DFT results

the gas-phase reaction TaCl4(OMe) → TaHCl4 + HCHO; CCSD(T)//PBE0-D3(BJ) (remark: not checked against measurements); reaction enthalpy at 298 K 243.3 kJ/mol
amorphous phase of In-Ga-Zn-O with 2:1:1 cation stoichiometry, O atom (bonded to 1 In and 2 Ga; 3.35 Å from the defect) at interstitial H (charge +1; as a hydroxyl; nearest metals Ga at 2.4 Å, In at 2.7 Å, In at 2.8 Å, Ga at 2.9 Å and Zn at 3.0 Å); LAK on r2SCAN geometries (remark: such values missed their lab check; a learned potential made the glass); quadrupole coupling C_Q of ¹⁷O 5.69 MHz
ligand dissociation step Ru[C(CH2)3](CO)$_2$(ad) → Ru(CO)$_2$(ad) + C(CH2)3(ad) at the (0001) face of Ru, tmm: trimethylenemethane; rev-vdW-DF2 (remark: this method missed its lab check; the saddle has no imaginary mode on a rigid slab); activation barrier from the adsorbed reactant 0.55 eV
freestanding ($\bar{1}$11)-oriented monoclinic Hf$_{0.5}$Zr$_{0.5}$O$_2$ (P21/c) thin film with a thickness of 10 cation layers, Hf and Zr in alternate planes, bare; r2SCAN+rVV10 (remark: not checked against measurements); effective coordination number in cation layer 1 (counted from the face with the higher vacuum level) 5.8; effective coordination number in cation layer 2 (counted from the face with the higher vacuum level) 6.8; effective coordination number in cation layer 3 (counted from the face with the higher vacuum level) 6.7; effective coordination number in cation layer 4 (counted from the face with the higher vacuum level) 6.7; effective coordination number in cation layer 5 (counted from the face with the higher vacuum level) 6.7; effective coordination number in cation layer 6 (counted from the face with the higher vacuum level) 6.7